Simulation summary

BEEF-vdW gives a (11-20) film of PdAgSn2 (about 10 Å thick, with Bi for the outermost Sn) a work function of 4.5 eV. SevenNet-0 (machine-learned potential) gives Y2Sc4Al3InN10 (C2/m) an aggregate shear-wave velocity V_S of 4.450 km/s and a Debye temperature from elastic wave velocities of 654.7 K. r²SCAN gives a neutral Ga vacancy in TiIr4Zn2Ga (P4/mmm) (32-atom cell) a near-Fermi-level density of states (DOS, window half-width ≈ 0.4 eV) of 0.339 states/eV per atom. r²SCAN predicts that Ge-site Pb (PbGe) in calcium metagermanate perovskite (Pnma) (substitution level 1/8) has a calculated widest gap in the density of states around E_F of 2.436 eV and a calculated HOMO-LUMO energy gap ΔE_HL of 2.436 eV. GGA-PBEsol predicts that the (010) face of Rb2H2Te (C2/c) (t_film = 8.9 Å) has a valence band maximum below the vacuum level of 3.6 eV. PBEsol+SOC gives the (100) face of cerium nickel silicide CeNi2Si2 (I4/mmm) (t_film = 6.0 Å) a near-Fermi-level density of states (DOS, window half-width ≈ 0.2 eV) of 1.748 states/eV per atom, a largest local magnetic moment (spin contribution) of 0.615 Bohr magnetons and a maximum absolute site-resolved orbital moment m_orb of 0.596 Bohr magnetons. r²SCAN gives the (001) face of strontium hexafluorotitanate (Fm-3m) (t_film = 12.8 Å) a conduction band minimum below the vacuum level of 4.2 eV. evGW0@r²SCAN gives NaLiB12C2 (Pm) a calculated band gap E_g of 2.7 eV. AM05 gives SrCaRu2Pb4O12 (P-1) (remark: doubtful: it includes the strain energy of another functional's geometry) a formation enthalpy of -1.4 eV per atom. rev-vdW-DF2 gives the (11-20) face of rubidium sodium manganese hydride Rb2NaMnH6 (P-3m1) (t_film = 5.9 Å) (remark: doubtful: it includes the strain energy of another functional's geometry) a surface energy of 0.3 J m-2. HSE06 gives the (11-20) surface of Li2SrSe2 (P-3m1) (12.9 Å film) a conduction band minimum below the vacuum level of 1.7 eV. HSE06 gives the (11-20) face of U2SbN2 (P-3m1) (t_film = 3.8 Å) (remark: doubtful: it includes the strain energy of another functional's geometry) a surface energy of 0.9 J m-2. OFR2 predicts that InSbSe (Pm) has a calculated band gap E_g of 0.9 eV. GGA-PBEsol gives intermetallic Fe2Ni5 (R-3m) (remark: without LO-TO splitting) a highest-frequency Γ mode without LO–TO splitting of 306 cm⁻¹. GGA-PBEsol predicts that the (100) face of cobalt aluminum boride Co3Al2B2 (Cmmm) (t_film = 7.3 Å) (remark: doubtful: the cell's symmetry or starting geometry may have kept it from a lower structure) has a surface energy of 3.0 J m-2. r²SCAN+D3(BJ)-ATM gives a neutral Al vacancy (next to 4 Ag and 8 Al) in TiAgAl2 (P4mm) (32-atom cell, from the pure elements) a formation energy of 0.4 eV. rMS-RPBEl gives the (111) face of iron (Fm-3m) (t_film = 7.9 Å) (remark: doubtful) a net spin moment of 2.8 μB/atom. r²SCAN gives a neutral Te interstitial in Th7Te12 (P-6) (38-atom cell) a near-Fermi-level density of states (DOS, window half-width ≈ 0.4 eV) of 0.305 states/eV per atom. r²SCAN gives the (100) face of intermetallic IrIn (C2/m) (t_film = 12.0 Å) a work function of 4.1 eV. rMS-RPBEl predicts that the zinc hafnium oxide ZnHfO3 (R-3) has a volume of 12 Å³/atom. vdW-DF-cx gives a neutral vacancy on the Se sublattice (VSe) (site 8 of 8) in hafnium zirconium titanium selenide Hf2ZrTiSe8 (P1) (supercell size: 24 atoms) a calculated HOMO-LUMO energy gap ΔE_HL of 0.000 eV. SG4 predicts that the potassium sodium bismuth antimonide K6Na6BiSb3 (Cm) (remark: doubtful: it includes the strain energy of another functional's geometry) has a mixing energy relative to K3Na3Bi2 and K3Na3Sb2 in the P3m1 structure of -0.167 meV/atom. HISS gives a (10-10) film of beryllium nitride (with a thickness of about 7 Å) a valence band maximum below the vacuum level of 6.2 eV. optB88-vdW predicts that the (10-10) face of intermetallic Sc4RhPd2Ag (R-3m) (t_film = 6.7 Å) has a work function of 3.5 eV.